Te on the I site in HgCu$_{2}$Br$_{3}$I in P1, triclinic (sublattice concentration 1/5) was studied in DFT (r2SCAN), where its lattice constant a equals 5.942 angstrom, its lattice parameter b equals 5.976 angstrom, its lattice parameter c equals 6.983 angstrom, its mean distance between the dopant and its 3 nearest neighbours equals 2.537 angstrom and its ΔV$_{atom}$/V$_{atom}$ equals -0.024 %.